First-principles data

According to r²SCAN+rVV10, Ru3In2Sb5 (I4/mmm) has a density of 9.18 g/cm³, a cohesive energy of 4.14 eV/atom and a states at Fermi level of 0.134 per eV per atom.